DFT results

formula	case	method	remark	¹⁷O Fermi contact term [MHz]	A_dip(¹⁷O) (A∥ = A_iso + 2A_dip) [MHz]	CQ(¹⁷O) [MHz]	spin-up minus spin-down electron count in the atom's Voronoi cell [electrons]
monoclinic hafnium oxide	Si_Hf-Nb_Hf, charge -2, spin 1/2, about C1 symmetry, nucleus: O with 1 Si at 1.70 Å and 2 Hf at 2.11 to 2.15 Å, 4.55 Å from the atom with the most spin	DD-PBE0 on HSE06 geometries	may be spin-contaminated	29.5	7.75	2.47	-0.043